Compound	Symmetry	System	Method	Remark	Result
Ge3Si3N8	R-3m	neutral silicon-on-germanium antisite defect (Si_{Ge}), 28-atom simulation cell, with respect to the elemental phases	LAK	doubtful: it includes the strain energy of another functional's geometry	formation energy -2.44 eV
Y2AlSi2	Immm	(100) surface, 4.1 Å film	PET-MAD-S 1.6 (machine-learned potential)	-	surface energy 1.37 J/m²